Simulation summary

At the PBEsol level, Ag4CuAl5 in P-6m2 (-2.25% uniaxial strain along [0001], other dimensions held) shows an average nearest-neighbor distance ⟨dNN⟩ of 2.668 Å, a shortest Cu–X distance (X in the first shell) of 2.519 Å and a d_max from Cu to its first coordination shell of 2.519 Å. At the PBEsol level, a 2D form of CoPS3 (cobalt thiophosphate) shows an average nearest-neighbor distance ⟨dNN⟩ of 2.135 Å, a distance between the outermost atomic planes of 2.716 Å, a unit cell dimension a of 5.709 Å and an avg. NN distance at the Co site (6 neighbors) of 2.269 Å. At the PBE level, ZrAg2BaTe4 in Cmm2, No. 35 (+1% uniaxial strain along [010], other dimensions held) shows an average nearest-neighbor distance ⟨dNN⟩ of 2.845 Å, a shortest Ba–X distance (X in the first shell) of 3.331 Å and a d_max from Ba to its first coordination shell of 3.815 Å. According to PBEsol, Fe3Cr3Ge2 in Amm2, No. 38 (+1.5% shear strain between [100] and [010]) has an average nearest-neighbor distance ⟨dNN⟩ of 2.473 Å, a shortest Cr–X distance (X in the first shell) of 2.451 Å and a d_max from Cr to its first coordination shell of 2.670 Å. At the PBE level, a sheet of InGaSe2 (+1.6% uniaxial strain in its plane, at right angles to a shortest lattice vector) shows an average nearest-neighbor distance ⟨dNN⟩ of 2.594 Å, a distance between the outermost atomic planes of 5.102 Å, a shortest In–X distance (X in the first shell) of 2.645 Å, a d_max from In to its first coordination shell of 2.652 Å and a transverse in-plane strain ε_trans of -0.382 %. At the PBEsol level, B1 tantalum(IV) carbide (+1.5% uniaxial strain along [111], other dimensions held) shows an average nearest-neighbor distance ⟨dNN⟩ of 2.233 Å, a shortest C–X distance (X in the first shell) of 2.233 Å and a d_max from C to its first coordination shell of 2.233 Å. According to PBEsol, ordered In0.5Ga0.5N in P-4m2, No. 115 (+5.4% shear strain between [110] and [001]) has an average nearest-neighbor distance ⟨dNN⟩ of 2.005 Å, a shortest Ga–X distance (X in the first shell) of 1.963 Å and a d_max from Ga to its first coordination shell of 1.984 Å. At the PBE level, AuCuPb4Sn4 in C2 (+2% biaxial strain in the (001) plane, other dimensions held) shows an average nearest-neighbor distance ⟨dNN⟩ of 2.885 Å, a shortest Sn–X distance (X in the first shell) of 2.774 Å and a d_max from Sn to its first coordination shell of 3.549 Å. According to PBEsol, Nb2SrBa3O9 in P-3m1, No. 164 (+2% uniaxial strain along [0001], other dimensions held) has an average nearest-neighbor distance ⟨dNN⟩ of 2.165 Å, a shortest Sr–X distance (X in the first shell) of 2.415 Å and a d_max from Sr to its first coordination shell of 2.415 Å. According to PBE, InLi in Pm-3m, No. 221 (on the lattice of RhIn) has an average nearest-neighbor distance ⟨dNN⟩ of 2.805 Å and an avg. NN distance at the Li site (8 neighbors) of 2.805 Å. At the PBEsol level, corundum V2O3 in R-3c (+4.5% shear strain between [0001] and [1-100]) shows an average nearest-neighbor distance ⟨dNN⟩ of 1.934 Å, a shortest O–X distance (X in the first shell) of 1.931 Å and a d_max from O to its first coordination shell of 2.048 Å. According to PBEsol, SnVO4 in Cmmm, No. 65 (+3.6% shear strain between [100] and [001]) has an average nearest-neighbor distance ⟨dNN⟩ of 1.939 Å, a shortest Sn–X distance (X in the first shell) of 2.037 Å and a d_max from Sn to its first coordination shell of 2.085 Å.